CoO<sub>3</sub>Ti [R-3], lattice parameters and atomic positions from r2SCAN+U
functional: G0W0 from r2SCAN+U
calculated band gap: 3.27 eV
experiment: band gap 2.28 eV